1. GaZn4Ba5 (101) (P4/mmm, No. 123), 11.7 Å thick film: vdW-DF3-opt2 (remark: doubtful: it includes the strain energy of another functional's geometry) specific surface energy 0.69 J/m^2